Computed values

Task: estimate the r2SCAN+rVV10 result for the reaction [C4H9S]* + Hf(NMe2)4 → NMe2* + [C4H9S]Hf(NMe2)3 (Hf(NMe2)4 = tetrakis(dimethylamido)hafnium) at a full inhibitor layer of butanethiol (bound by BuSH + OH* → C4H9S* + H2O; 5.2 per nm²) on amorphous InGaZnO4 with 6.9 OH per nm² (1.16 nm² cell) (remark: not checked against measurements; one patch of a glass that a learned potential made; the separated products may be too high; the slab has a lower form).
Answer: ΔE_r for non-interacting reactants going to non-interacting products 1.03 eV

Q: What does r2SCAN-D4/SMD//B3LYP-D4 give for the aqueous cleavage of the Si-N bond of SiF3-NH2 (a cluster model of silicon nitride) by acid hydrolysis with H3O⁺ (3 further explicit waters, etchant at 1 mol/L, associative path) (remark: this method missed its lab check; a structure keeps a stray imaginary mode; probably too high, as the hydronium must stay beside the bond)?
A: The G(TS3, H transfer) − G(isolated reactants) at 25 °C is -23.0 kJ/mol.

Task: estimate the r2SCAN+rVV10 result for TaCl5 adsorbed on amorphous SiO2 with 4.1 OH per nm² (1.45 nm² cell) (remark: one patch of a glass that a learned potential made; the slab has a lower form).
Answer: dipole moment change per cell upon adsorption (positive end outward = positive) -0.34 e Å, ΔZPE for adsorption 0.01 eV and adsorption entropy from harmonic vibrational frequencies at 250 °C and 1 bar -188 J/(mol K)

Task: estimate the r2SCAN + spin-orbit coupling result for Rh₃La₇ in No. 186 (r2SCAN structure).
Answer: ⟨v_F⟩ 2.09 ×10⁵ m/s

Task: estimate the ωB97M-V/SMD//B3LYP-D4 with 12 explicit outer waters result for the aqueous equilibrium [GaF(H2O)5]²⁺ ⇌ [GaF(OH)(H2O)4]⁺ + H⁺ (remark: this method missed its lab check; the method's mean absolute error on like measurements is 1.6 log units).
Answer: pK_a at 25 °C 4.2 and standard Gibbs free energy of reaction at 25 °C 24.2 kJ/mol

Task: estimate the ωB97X-D3(BJ) result for gaseous SnHI2⁻ (singlet, anion of: hydridodiiodotin).
Answer: harmonic vibrational frequency of mode 1 of 6 (ascending order) 49 cm⁻¹, harmonic vibrational frequency of mode 2 of 6 (ascending order) 166 cm⁻¹, harmonic vibrational frequency of mode 3 of 6 (ascending order) 173 cm⁻¹, harmonic vibrational frequency of mode 4 of 6 (ascending order) 524 cm⁻¹, harmonic vibrational frequency of mode 5 of 6 (ascending order) 547 cm⁻¹ and harmonic vibrational frequency of mode 6 of 6 (ascending order) 1680 cm⁻¹

Q: What does rev-vdW-DF2 give for an ordered monolayer of the phosphonic acid C11H25O4P (R-PO(OH)2 → RPO3H* + H*, R = 11-hydroxyundecyl, H* on a surface anion) on bare α-Al2O3(0001) (5.11 molecules per nm², 1 per cell) (remark: this kind of calculation missed its lab check; such tilts were far too large; protons moved, so the layer isn't quite the equation's product; includes a rearrangement of the surface)?
A: The tail-group tilt (from surface normal) is 32 degrees.

Task: estimate the DD-RSH-CAM result for an As-for-Si substitution in B20 RuSi (remark: a further charge may be stable; this method missed its lab check).
Answer: most positive stable charge state 1 e and lowest stable net charge 0.00 e